First-principles data

formula; symmetry; case; functional; remark; result
cubic GaP; F-43m, No. 216; 1/2[1-10](111) slip, glide-set plane; DFT (r2SCAN); not checked against measurements; "unstable stacking fault energy (also relaxed sideways) 1437 mJ/m²; fraction of the slip at the energy's maximum (also relaxed sideways) 0.75"
layered hexagonal (held flat) AlN with Sc on 41.7% of the cation sites; -; clamped to the wurtzite phase's (0001) plane at +3% biaxial strain, one quasi-random Al28Sc20N48 cell; DFT (r2SCAN); not checked against measurements; energy relative to the wurtzite film 41.9 meV per formula unit